Q: What does r2SCAN meta-GGA give for Au self-diffusion in the Σ5 (210)[001] symmetric tilt GB of fcc Au (remark: this method missed its lab check)?
A: The gold vacancy migration barrier in the [001] direction is 0.30 eV and the gold vacancy migration barrier in the [1-20] direction is 0.30 eV.